| crystal | system | method | remark | result |
|---|---|---|---|---|
| amorphous In-Ga mixed oxide with a molar In-to-Ga ratio of 1:2 | O atom (bonded to 3 Ga; 3.89 Å from the defect) at an O vacancy with one H 3.6 Å away (charge -1; as H on metal; the missing O was bonded to 1 In and 2 Ga; the metals nearest to the vacant site are In at 1.5 Å, Ga at 1.7 Å, In at 2.5 Å, Ga at 3.0 Å and Ga at 3.3 Å) | r2SCAN | such values missed their lab check; a learned potential made the glass; metals trap two of the electrons, and in HSE06 such forms are almost never as stable as charge +1 | quadrupole coupling C_Q of ¹⁷O 5.87 MHz; field-gradient asymmetry η 0.55 |
| amorphous In-Ga mixed oxide with a molar In-to-Ga ratio of 2:1 | O atom (bonded to 3 In and 1 Ga at 2.00 to 2.29 Å), defect-free, melt-quenched sample 7 | LAK on r²SCAN geometries | such values missed their lab check; a learned potential made the glass; the sign means little, as η is near 1 | quadrupole coupling C_Q of ¹⁷O -1.95 MHz |
| amorphous In-Ga-Zn oxide (In:Ga:Zn = 1:4:1) | O atom (bonded to 2 In and 2 Ga; 2.92 Å from the defect) at interstitial H (charge -1; as H on metal; nearest metals In at 1.9 Å, Ga at 1.9 Å, Zn at 2.6 Å, Ga at 2.8 Å and Zn at 3.1 Å) | LAK on r²SCAN geometries | such values missed their lab check; a learned potential made the glass; usually not the lowest form at this charge; includes a lasting rearrangement of the glass | quadrupole coupling C_Q of ¹⁷O -3.06 MHz |
| amorphous mixed oxide of indium, gallium and zinc in the atomic proportions 2:3:1 | O atom (bonded to 2 In, 1 Ga and 1 Zn at 1.96 to 2.24 Å), defect-free, melt-quenched sample 4 | r²SCAN with semicore states | such values missed their lab check; a learned potential made the glass | quadrupole coupling C_Q of ¹⁷O 3.09 MHz |
| amorphous Ga-Zn mixed oxide with a molar Ga-to-Zn ratio of 1:1 | O atom (bonded to 2 Ga and 1 Zn at 1.81 to 1.93 Å), defect-free, melt-quenched sample 6 | r²SCAN with semicore states | such values missed their lab check; a learned potential made the glass | quadrupole coupling C_Q of ¹⁷O 4.80 MHz |
| amorphous mixed oxide of indium, gallium and zinc in the atomic proportions 3:2:1 | O atom (bonded to 1 In and 2 Ga; 2.87 Å from the defect) at an O vacancy holding one H (charge -1; as H on metal; the missing O was bonded to 2 In and 2 Ga; nearest metals Ga at 1.6 Å, Ga at 1.7 Å, In at 2.5 Å, In at 2.9 Å and In at 3.5 Å) | HSE06 on r²SCAN geometries | such values missed their lab check; a learned potential made the glass; metals trap two of the electrons, and in HSE06 such forms are almost never as stable as charge +1; includes a lasting rearrangement of the glass | quadrupole coupling C_Q of ¹⁷O 4.64 MHz |
| amorphous In-Ga-Zn oxide (In:Ga:Zn = 2:1:3) | O atom (bonded to 2 Ga and 1 Zn; 3.88 Å from the defect) at interstitial H (charge -1; as H on metal; nearest metals Ga at 1.6 Å, In at 2.1 Å, In at 2.9 Å, Zn at 3.4 Å and Ga at 3.7 Å) | LAK on r²SCAN geometries | such values missed their lab check; a learned potential made the glass; usually not the lowest form at this charge; includes a lasting rearrangement of the glass | quadrupole coupling C_Q of ¹⁷O 4.55 MHz |
| amorphous mixed oxide of indium, gallium and zinc in the atomic proportions 10:1:1 | O atom (bonded to 3 In and 1 Ga; 3.11 Å from the defect) at interstitial H (charge -1; as a hydroxyl; nearest metals In at 2.5 Å, In at 2.7 Å, In at 2.8 Å, Ga at 2.8 Å and Ga at 2.9 Å) | HSE06 on r²SCAN geometries | such values missed their lab check; a learned potential made the glass; it may ionize in a larger cell; metals trap two of the electrons, and in HSE06 such forms are almost never as stable as charge +1 | quadrupole coupling C_Q of ¹⁷O -2.07 MHz |
| amorphous In-Zn mixed oxide with a molar In-to-Zn ratio of 1:2 | O atom (bonded to 1 In and 3 Zn at 1.94 to 2.19 Å), defect-free, melt-quenched sample 6 | r²SCAN with semicore states | such values missed their lab check; a learned potential made the glass | quadrupole coupling C_Q of ¹⁷O 2.64 MHz |
| amorphous mixed oxide of indium, gallium and zinc in the atomic proportions 3:1:1 | O atom (bonded to 2 In, 1 Ga and 1 Zn at 1.95 to 2.22 Å), defect-free, melt-quenched sample 8 | LAK on r²SCAN geometries | such values missed their lab check; a learned potential made the glass | quadrupole coupling C_Q of ¹⁷O -2.36 MHz |
| a-InGaZnO$_{4}$ (cooling rate 3 K/ps) | O atom (bonded to 1 In, 1 Ga and 2 Zn at 1.86 to 2.18 Å), defect-free, melt-quenched sample 6 | LAK on r²SCAN geometries | such values missed their lab check; a learned potential made the glass; the sign means little, as η is near 1 | quadrupole coupling C_Q of ¹⁷O -3.29 MHz |
| a-Ga$_{2}$O$_{3}$ | O atom (bonded to 3 Ga at 1.90 to 1.92 Å), defect-free, melt-quenched sample 7 | LAK on r²SCAN geometries | such values missed their lab check; a learned potential made the glass | quadrupole coupling C_Q of ¹⁷O 5.33 MHz |
| amorphous Ga-Zn oxide (Ga:Zn = 5:1) | O atom (bonded to 3 Ga; 2.74 Å from the defect) at an O vacancy (charge 0; the missing O was bonded to 3 Ga; nearest metals Ga at 1.4 Å, Ga at 1.6 Å, Ga at 2.0 Å, Ga at 2.8 Å and Zn at 3.1 Å) | HSE06 on r²SCAN geometries | such values missed their lab check; a learned potential made the glass | quadrupole coupling C_Q of ¹⁷O 4.96 MHz |
| amorphous In-Zn mixed oxide with a molar In-to-Zn ratio of 2:1 | O atom (neighbours In at 2.04 Å (which has 4 O), In at 2.10 Å (5 O), In at 2.34 Å (5 O), In at 2.47 Å (6 O); 2.39 Å from the defect) at an O vacancy (charge +2; the missing O was bonded to 3 In and 1 Zn; nearest metals In at 2.3 Å, In at 2.3 Å, In at 2.6 Å, Zn at 2.7 Å and In at 3.3 Å) | r2SCAN | such values missed their lab check; a learned potential made the glass; includes a lasting rearrangement of the glass | quadrupole coupling C_Q of ¹⁷O -2.18 MHz; field-gradient asymmetry η 0.15 |
| amorphous Ga-Zn mixed oxide with a molar Ga-to-Zn ratio of 1:5 | O atom (bonded to 1 Ga and 3 Zn; 3.84 Å from the defect) at an O vacancy holding two H (charge +2; as one H on metal and a hydroxyl; the missing O was bonded to 4 Zn; nearest metals Zn at 1.9 Å, Zn at 2.0 Å, Zn at 2.4 Å, Zn at 2.7 Å and Zn at 3.5 Å) | r2SCAN | such values missed their lab check; a learned potential made the glass | quadrupole coupling C_Q of ¹⁷O 2.46 MHz; field-gradient asymmetry η 0.77 |
| amorphous In-Ga-Zn oxide (In:Ga:Zn = 2:1:2) | O atom (bonded to 3 In and 1 Zn; to 2 In and 1 Zn without the defect; 3.62 Å from the defect) at interstitial H (charge -1; as a hydroxyl; nearest metals In at 2.6 Å, In at 2.7 Å, Ga at 2.7 Å, In at 2.8 Å and In at 3.0 Å) | r2SCAN | such values missed their lab check; a learned potential made the glass; it may ionize in a larger cell; metals trap two of the electrons, and in HSE06 such forms are almost never as stable as charge +1; includes a lasting rearrangement of the glass | quadrupole coupling C_Q of ¹⁷O -2.60 MHz; field-gradient asymmetry η 0.43 |
| amorphous mixed oxide of indium, gallium and zinc in the atomic proportions 4:1:1 | O atom (bonded to 2 In and 2 Zn; 3.53 Å from the defect) at interstitial H (charge +1; as a hydroxyl; nearest metals In at 2.5 Å, Zn at 2.5 Å, In at 2.6 Å, In at 2.8 Å and In at 3.0 Å) | HSE06 on r²SCAN geometries | such values missed their lab check; a learned potential made the glass | quadrupole coupling C_Q of ¹⁷O -2.17 MHz |
| amorphous Ga-Zn mixed oxide with a molar Ga-to-Zn ratio of 1:2 | O atom (bonded to 3 Ga and 1 Zn; 3.72 Å from the defect) at interstitial H (charge +1; as a hydroxyl; nearest metals Ga at 2.4 Å, Zn at 2.4 Å, Zn at 2.5 Å, Zn at 2.9 Å and Zn at 3.0 Å) | LAK on r²SCAN geometries | such values missed their lab check; a learned potential made the glass; includes a lasting rearrangement of the glass; the sign means little, as η is near 1 | quadrupole coupling C_Q of ¹⁷O -3.04 MHz |
| amorphous In-Ga-Zn oxide (In:Ga:Zn = 1:2:1) | O atom (bonded to 2 In and 1 Ga at 1.85 to 2.18 Å), defect-free, quenched sample 5 | r²SCAN with semicore states | such values missed their lab check; a learned potential made the glass | quadrupole coupling C_Q of ¹⁷O 2.74 MHz |
| amorphous In-Ga-Zn oxide (In:Ga:Zn = 5:1:3) | O atom (bonded to 1 In, 1 Ga and 1 Zn; 3.58 Å from the defect) at an O vacancy (charge +2; the missing O was bonded to 2 In and 2 Zn; nearest metals Zn at 2.4 Å, In at 2.6 Å, Zn at 2.6 Å, In at 2.7 Å and In at 3.3 Å) | r2SCAN | such values missed their lab check; a learned potential made the glass; includes a lasting rearrangement of the glass | quadrupole coupling C_Q of ¹⁷O 4.15 MHz; field-gradient asymmetry η 0.88 |
| amorphous In-Ga mixed oxide with a molar In-to-Ga ratio of 3:1 | O atom (bonded to 3 In and 1 Ga at 1.97 to 2.34 Å), defect-free, melt-quenched sample 8 | LAK on r²SCAN geometries | such values missed their lab check; a learned potential made the glass; the sign means little, as η is near 1 | quadrupole coupling C_Q of ¹⁷O 1.92 MHz |
| amorphous In-Ga-Zn oxide (In:Ga:Zn = 5:1:6) | O atom (bonded to 2 In and 1 Zn; 3.71 Å from the defect) at interstitial H (charge +1; as a hydroxyl; nearest metals Zn at 2.4 Å, Zn at 2.4 Å, In at 2.6 Å, Ga at 2.7 Å and In at 2.9 Å) | LAK on r²SCAN geometries | such values missed their lab check; a learned potential made the glass | quadrupole coupling C_Q of ¹⁷O 3.31 MHz |
| amorphous In-Ga mixed oxide with a molar In-to-Ga ratio of 1:1 | O atom (bonded to 3 In at 2.05 to 2.08 Å), defect-free, melt-quenched sample 5 | r²SCAN with semicore states | such values missed their lab check; a learned potential made the glass | quadrupole coupling C_Q of ¹⁷O 5.67 MHz |
| amorphous In-Ga mixed oxide with a molar In-to-Ga ratio of 1:5 | O atom (bonded to 3 Ga; 2.83 Å from the defect) at interstitial H (charge -1; as H on metal; nearest metals Ga at 1.5 Å, In at 2.3 Å, Ga at 2.3 Å, Ga at 3.5 Å and Ga at 3.5 Å) | LAK on r²SCAN geometries | such values missed their lab check; a learned potential made the glass; usually not the lowest form at this charge; includes a lasting rearrangement of the glass | quadrupole coupling C_Q of ¹⁷O 4.66 MHz |